Calculated properties

crystal, symmetry, method, result
MgSi, P-1, r2SCAN, mean atoms-in-molecules (AIM) charge on Mg 1.58 e; mean atoms-in-molecules (AIM) charge on Si -1.58 e
tetragonal Sc-Ru-Sn compound ScRuSn, "P4/nmm, #129", r2SCAN, mean atoms-in-molecules (AIM) charge on Sc 1.54 e; mean atoms-in-molecules (AIM) charge on Ru -1.10 e; mean atoms-in-molecules (AIM) charge on Sn -0.44 e
Ti2WCu, Fm-3m, r2SCAN, mean atoms-in-molecules (AIM) charge on Ti 1.21 e; mean atoms-in-molecules (AIM) charge on W -1.53 e; mean atoms-in-molecules (AIM) charge on Cu -0.89 e
NiFe(PO4)2, R3, r²SCAN+U, mean atoms-in-molecules (AIM) charge on Ni 1.49 e; mean atoms-in-molecules (AIM) charge on Fe 2.06 e; mean atoms-in-molecules (AIM) charge on P 3.90 e; mean atoms-in-molecules (AIM) charge on O -1.42 e
Rb2Ra3Br8, C2/m, r²SCAN+rVV10, mean atoms-in-molecules (AIM) charge on Rb 0.87 e; mean atoms-in-molecules (AIM) charge on Ra 1.59 e; mean atoms-in-molecules (AIM) charge on Br -0.82 e
tetragonal Ba-Ag-Ga-Al compound Ba2Ag4Ga3Al, "P-4m2, #115", r2SCAN, mean atoms-in-molecules (AIM) charge on Ba 1.27 e; mean atoms-in-molecules (AIM) charge on Ag -0.76 e; mean atoms-in-molecules (AIM) charge on Ga -0.08 e; mean atoms-in-molecules (AIM) charge on Al 0.73 e
tetragonal Ag3AsSe4, "I-42m, #121", r²SCAN+rVV10, mean atoms-in-molecules (AIM) charge on Ag 0.34 e; mean atoms-in-molecules (AIM) charge on As 0.65 e; mean atoms-in-molecules (AIM) charge on Se -0.42 e
monoclinic Y-Pd-Ga compound Y3Pd7Ga4, "C2/m, #12", r2SCAN, mean atoms-in-molecules (AIM) charge on Y 1.76 e; mean atoms-in-molecules (AIM) charge on Pd -0.80 e; mean atoms-in-molecules (AIM) charge on Ga 0.08 e
CaMnCuGe2, I-4m2, r2SCAN, mean atoms-in-molecules (AIM) charge on Ca 1.41 e; mean atoms-in-molecules (AIM) charge on Mn 0.55 e; mean atoms-in-molecules (AIM) charge on Cu -0.19 e; mean atoms-in-molecules (AIM) charge on Ge -0.89 e
Sr2Ag3InAl4, P-4m2, r2SCAN, mean atoms-in-molecules (AIM) charge on Sr 1.37 e; mean atoms-in-molecules (AIM) charge on Ag -1.62 e; mean atoms-in-molecules (AIM) charge on In -0.76 e; mean atoms-in-molecules (AIM) charge on Al 0.72 e
Pd14PtTe, Amm2, r2SCAN, mean atoms-in-molecules (AIM) charge on Pd -0.02 e; mean atoms-in-molecules (AIM) charge on Pt -0.32 e; mean atoms-in-molecules (AIM) charge on Te 0.57 e
monoclinic Ni-Ir-Zn compound NiIr2Zn, "C2/m, #12", r2SCAN, mean atoms-in-molecules (AIM) charge on Ni 0.26 e; mean atoms-in-molecules (AIM) charge on Ir -0.41 e; mean atoms-in-molecules (AIM) charge on Zn 0.55 e